Computed values

## monoclinic NbW4Mo in C2/m, (100) surface plane, t_film = 3.9 Å
PBEsol+DMFT results
computed Eg: 0.0 eV

## Ga6N4PAs in P3m1, Sn substituting for Ga (site 5 of 6), 1 in 18
r²SCAN results
computed electronic gap between occupied and empty levels: 0.000 eV

## monoclinic Cu7Al3 in C2/m, (100) surface plane, t_film = 6.4 Å
EAM (force field) results
γ_surf: 1.4 J m⁻²

## CaRh2Ge2 in P4/nmm
LAK results
N(E) within ~0.4 eV of EF: 0.438 states/eV per atom